Simulation summary

formula, case, method, remark, calculated bandgap (counting any defect levels) [eV]
"layered hexagonal GaN doped with 33.3 cat% Y, held flat", "clamped to the wurtzite phase's (0001) plane at +2% biaxial strain, one quasi-random Ga32Y16N48 cell", DFT-LDA, the same calculation in HSE06 missed its lab check, 1.5